Computed values

Calculations on the reaction Al* + 3 F* + Hhfac(g) → AlF2(hfac)(g) + HF(g) at the added Al atom (originally bonded to 5 F) on α-AlF3(01-12) plus one AlF3 unit (1.92 nm² cell) with ωB97M-V//r²SCAN+rVV10 (remark: r2SCAN+rVV10 missed its lab check on which materials etch) yield an overall reaction energy per atom removed of 2.39 eV.

With r²SCAN ΔSCF, we obtain for a Zn atom (with a share of the trapped electrons; neighbours O at 1.96, 2.10 and 2.49 Å; nearest metal Ga at 2.60 Å; 2.11 Å from the defect) at an O vacancy holding one H (charge -1; as H on metal; the missing O was bonded to 2 In and 2 Zn; nearest metals Zn at 1.8 Å, In at 2.1 Å, Zn at 2.1 Å, In at 2.4 Å and Ga at 3.3 Å) in amorphous InGaZnO4 (cooled at 270 K/ps) (remark: not checked against measurements; a learned potential made the glass; it may ionize in a larger cell; metals trap two of the electrons, and in HSE06 such forms are almost never as stable as charge +1; without the cell's charged background, about 0.2 eV higher per unit of positive charge) a core-electron binding energy shift ΔCEBE of Zn 2p from the Zn mean in the defect-free film of 0.12 eV.

Calculations on the Σ59 (7-13)[11-2] symmetric tilt grain boundary in rock-salt MgO with HSE06 (remark: not checked against measurements) yield a grain boundary formation energy of 2.162 J/m^2.

Calculations on wz-AlN:Ca,V with 4.17% Ca and 2.08% V as percentages of all cation sites (stress-free, one quasi-random Al45Ca2VN48 cell) with HSE06 (remark: the same calculation in r2SCAN+rVV10 missed its lab check) yield an ordinary component of the high-frequency dielectric tensor, E ⊥ c of 4.31 and an ε∞,∥ of 4.51.